| crystal | case | method | remark | result |
|---|---|---|---|---|
| crystalline Ru(GeCl₃)₂(CO)₄ | molecular crystal, space group P21/c, 2 formula units per primitive cell | r2SCAN-D4//rev-vdW-DF2 | the same calculation in rev-vdW-DF2 missed its lab check on differences between like compounds; melting and decomposition are ignored; this method overstates metal-organics' vapor pressures, on average over tenfold; a very soft mode may overstate the entropy and pressure | log₁₀[p_vap(25 °C)/Pa] -0.2; log₁₀[p_vap(50 °C)/Pa] 1.2; log₁₀[p_vap(100 °C)/Pa] 3.4; log₁₀[p_vap(150 °C)/Pa] 5.1; solid–vapour equilibrium temperature at 1 Torr 342 K |
| solid Mg(C2H12B2N)2(dme) (C2H12B2N has SMILES [BH3-][N+]([BH3-])(C)C) | molecular crystal, space group C2/c, 4 formula units per primitive cell | r2SCAN+rVV10//rev-vdW-DF2 | the same calculation in rev-vdW-DF2 missed its lab check on differences between like compounds; melting and decomposition are ignored | log₁₀[p_vap(25 °C)/Pa] -5.2; log₁₀[p_vap(150 °C)/Pa] 1.1; log₁₀[p_vap(200 °C)/Pa] 2.7; log₁₀[p_vap(250 °C)/Pa] 4.0; solid–vapour equilibrium temperature at 1 Torr 454 K |
| solid V(C11H21Si2)2 (C11H21Si2 has SMILES C[Si](C)(C)c1cc[c-]([Si](C)(C)C)c1) | molecular crystal, space group C2/c, 2 formula units per primitive cell | r2SCAN+rVV10//rev-vdW-DF2 | the same calculation in rev-vdW-DF2 missed its lab check on differences between like compounds; melting and decomposition are ignored | log₁₀[p_vap(25 °C)/Pa] -4.2; log₁₀[p_vap(100 °C)/Pa] 0.3; log₁₀[p_vap(150 °C)/Pa] 2.4; log₁₀[p_vap(200 °C)/Pa] 4.1; solid–vapour equilibrium temperature at 1 Torr 416 K |
| crystalline SeOF₂ | molecular crystal, space group Pca21, 4 formula units per primitive cell | PBE0-D4//rev-vdW-DF2 | the same calculation in rev-vdW-DF2 missed its lab check on differences between like compounds; melting and decomposition are ignored; the crystal's bond lengths may be wrong, to judge by measurements | log₁₀[p_vap(-50 °C)/Pa] -1.7; log₁₀[p_vap(0 °C)/Pa] 1.3; log₁₀[p_vap(25 °C)/Pa] 2.4; log₁₀[p_vap(50 °C)/Pa] 3.3; solid–vapour equilibrium temperature at 1 Torr 292 K |